Computed values

Crystal, Space group, Method, Density [g/cm³], Mean distance to the nearest neighbour [Å], Lattice constant a [Å], Lattice constant b [Å], Lattice constant c [Å], Β of the conventional cell [°]
Hf3TaS6Te2, C2/m, r2SCAN+D3(BJ), 6.743, 2.553, 12.56, 7.245, 6.299, 90.24